compound, case, theory, remark, "segregation energy to the free surface, referenced to a substitutional solute in bulk Mo, most favourable site on either fracture surface (negative favours segregation) [eV]"
sulfur solute at the Σ5 (310)[001] coincidence-site-lattice symmetric tilt boundary in bcc molybdenum, 0.78 nm² per solute atom, DFT-r2SCAN, not checked against measurements, -4.86